r2SCAN+SOC predicts that the (101) surface of TaPt (space group P4/mmm) (4.6 Å film) has a surface energy per unit area of 2.23 J/m2. r2SCAN+SOC predicts that Pt substituting for Ag in Ca2AgIn (space group Fm-3m) (1 in 8) (remark: doubtful: it includes the strain energy of another functional's geometry) has an energy of substitution of -0.80 eV. TASK gives the rhombohedral B$_{3}$V (11-20) surface (space group R-3m) (film thickness 7.3 Å) a vacuum work function of 4.51 eV. PBEsol+DMFT gives a 2D sheet of hexagonal manganese disulfide (space group P6$_{3}$mc) (1-layer slab) a largest long-lived d-shell local moment in the paramagnetic state of 2.794 μB and a maximum instantaneous local moment of a d shell of 3.089 μB. r2SCAN meta-GGA predicts that Ru$_\text{Sc}^{×}$ in tetragonal Ge$_{2}$Ru$_{2}$Sc (space group I4/mmm) (simulation box of 25 atoms) has a density of electronic states g(E) within roughly 0.4 eV on either side of the Fermi level of 0.544 states/eV per atom. PBEsol+DMFT predicts that Co substituting for Mn in Mn2Al (space group I4/mmm) (1 in 18) has a largest long-lived d-shell local moment in the paramagnetic state of 0.494 μB and a maximum instantaneous local moment of a d shell of 2.060 μB. r2SCAN meta-GGA predicts that orthorhombic GeHfMo (space group Pnma) has a unit-cell parameter a of 6.979 angstrom, a b-axis length of 3.525 angstrom, a unit-cell edge length c of 8.312 angstrom, a density of 11.27 g/cm^3, an average nearest-neighbor distance of 2.623 angstrom and a Mo–neighbour distance averaged over the 6 closest atoms of 2.661 angstrom. r2SCAN meta-GGA predicts that the monoclinic S$_{3}$Sc$_{6}$Se$_{2}$ (010) surface (space group C2/m) (film thickness 11.0 Å) has a vacuum work function of 3.23 eV.